Crystal & Case & Theory & Hirshfeld spin population on each carbonyl ligand & Hirshfeld spin population on the phosphine ligand \\
\hline
gaseous MnCp(CO)2(PH3)⁺ & doublet, cation of: dicarbonyl(cyclopentadienyl)(phosphine)manganese & ωB97X-D3(BJ) & 0.01 & 0.04 \\